At the RPBE//rev-vdW-DF2 level, CHCHCCCH₂CHC(a) → CCHCH₂CCCHC(a) + H(a) on the Ir(111) facet (remark: not checked against measurements) shows a ΔE_rxn (species adsorbed separately) of 0.32 eV.
At the HSE06-D3(BJ)//r2SCAN+rVV10 level, the reaction Hf(MeCp)2Me2 → Hf(MeCp)2Me* + Me* (Hf(MeCp)2Me2 = dimethylbis(methylcyclopentadienyl)hafnium) on OH-terminated amorphous Ta₂O₅ (4.7 OH nm⁻²) (cell footprint 1.27 nm²) (remark: not checked against measurements; one patch of a glass that a learned potential made; the slab has a lower form) shows a reaction energy from the separated reactants to the adsorbed products of -1.99 eV.